| Compound | Case | Functional | Remark | Indium 3d core-level binding energy minus its mean value in the film without defects [eV] |
|---|---|---|---|---|
| underdense amorphous InGaZnO4 of density 4.75 g/cm³ | In atom (with a share of the trapped electrons; neighbours O at 2.17 and 2.26 Å; nearest metal Zn at 3.33 Å; 3.12 Å from the defect) at interstitial H (charge -1; as a hydroxyl; nearest metals Ga at 2.5 Å, Zn at 2.7 Å, In at 2.8 Å, In at 3.1 Å and In at 3.1 Å) | HSE06 ΔSCF on r²SCAN geometries | not checked against measurements; a learned potential made the glass; metals trap two of the electrons, and in HSE06 such forms are almost never as stable as charge +1; includes a lasting rearrangement of the glass; without the cell's charged background, about 0.2 eV higher per unit of positive charge | -0.78 |